Within PBE0-D3(BJ)//ωB97X-D3(BJ), the gas-phase dissociation YF2 → YF + F (remark: not checked against measurements) is found to have a bond dissociation energy D_0 of 6.37 eV.